First-principles data

Crystal  Space group  Method  Formation energy [eV per atom]
Ca₂CdAs₂ (calcium cadmium arsenide)  Cmc2₁, no. 36  SevenNet-l3i5 (machine-learned potential)  -0.94